Calculated properties

Hf$_2$NS (No. 123); MS2; calculated E$_g$: 0.00 eV